First-principles data

r2SCAN meta-GGA run on CrN [Pm-3m] finished: magnetic moment per atom = 0.1 μ_B/atom
r2SCAN meta-GGA run on LiMnPtSn [F-43m] finished: magnetic moment per atom = 1.0 μ_B/atom
r2SCAN meta-GGA run on monoclinic CaBi₂ZrS₆ [C2] finished: magnetic moment per atom = 0.0 μ_B/atom
revTPSS run on orthorhombic TaReB [Pmma] finished: magnetic moment per atom = 0.0 μ_B/atom